First-principles data

r2SCAN meta-GGA predicts that OP2Ti6 (No. 12) has a Drude plasma energy ħΩ_p of 2.75 eV, an rms Fermi velocity ⟨v_F²⟩^(1/2) of 2.67 ×10⁵ m/s, a figure of merit ρ_0λ of 18.8 ×10⁻¹⁶ Ω m², a ħω_p,min of 1.95 eV, a largest intraband plasma frequency of 3.30 eV and a resistivity–mean free path product along the best axis of 13.5 ×10⁻¹⁶ Ω m². r2SCAN+U+rVV10 gives Cl4KMnNa (No. 11) an energy above the convex hull of 79 meV per atom and a volumetric mass density of 2.31 g/cm3.